Computed values

MS-PBEl run on In2AlN2As [P3m1] finished: computed band gap = 0.0 eV
HSE06 run on FeCo4Ge3 [P4/mmm] finished: computed band gap = 0.0 eV
DD-r2SCANH run on Y3AlIn2O9 [Cc] finished: computed band gap = 5.2 eV
rMS-RPBEl run on ZrPtPdMg [F-43m] finished: computed band gap = 0.0 eV
r²SCAN run on ScAgCuSi [F-43m] finished: computed band gap = 0.0 eV
r2SCAN+D4 run on ordered Rb2Te0.5Se0.5 [P4/mmm] finished: computed band gap = 2.2 eV
r2SCAN0 run on RbClF6 [R-3m], in the unit cell of RbBrF6 finished: computed band gap = 5.4 eV
SCAN0 run on wurtzite zinc(II) sulfide [P63mc], +2.25% uniaxial deformation along [1-100], cell otherwise fixed finished: computed band gap = 4.3 eV [expt.: unstrained ZnS (2H, P63mc): band gap = 3.91 eV (2 K, gap at Gamma)]
B1WC run on InSn3C3N [Pm] finished: computed band gap = 1.4 eV
vdW-DF-cx run on NbRhPb [F-43m] finished: computed band gap = 0.7 eV
PBEsol run on Ba2PdLi [R3m], in the unit cell of Ba2NiLi finished: computed band gap = 0.0 eV
HSE06 run on ordered HgSe0.75Te0.25 [Pmm2] finished: computed band gap = 0.0 eV
RS-DDH run on Rb2ZrF6 [Fm-3m] finished: computed band gap = 12.2 eV
PBEsol run on HfMo [Fd-3m] finished: computed band gap = 0.0 eV
HSE06 run on ordered BaTeSe0.5S0.5 [P1], (001) biaxial strain, ε = -1.2% finished: computed band gap = 1.3 eV
AK13 run on LuGaAl2Se6 [R3m] finished: computed band gap = 1.4 eV
v2-sregTM run on PbGeSi8 [R3m] finished: computed band gap = 0.0 eV
rVV10 run on Sb3InSe2S2Te2 [Cm], in the unit cell of Sb3GaSe2S2Te2 finished: computed band gap = 0.4 eV
optB86b-vdW run on W2Mo2GeSi7 [P4mm] finished: computed band gap = 0.0 eV
r2SCAN0 run on LuRhF6 [R-3] finished: computed band gap = 5.9 eV
HISS run on Rb2AsOF5 [I4mm], (110) biaxial strain, ε = +1% finished: computed band gap = 6.5 eV
HSE06 run on ordered Ga0.75Al0.25N [I-42m] finished: computed band gap = 3.6 eV [expt.: Ga0.75Al0.25N (alloy): optical gap = 4.2 eV (film, nanostructure, 10 K, approximate absorption edge, waveguide layer in GaN quantum dot heterostructure, photoluminescence excitation)]
HSE06 run on scheelite strontium tungsten oxide [I41/a] finished: computed band gap = 6.1 eV
DD-RSH-CAM run on Ca2AsP3N8 [P1] finished: computed band gap = 5.6 eV